Simulation summary

[r2SCAN+rVV10//rev-vdW-DF2] Hacac/Mo(321), Hacac: acetylacetone (enol) (remark: the same calculation in rev-vdW-DF2 missed its lab check on binding energies): free energy of adsorption with harmonic vibrational contributions at 200 °C and 10 Pa = -1.88 eV, free energy of adsorption with harmonic vibrational contributions at 300 °C and 10 Pa = -1.59 eV, free energy of adsorption with harmonic vibrational contributions at 400 °C and 10 Pa = -1.30 eV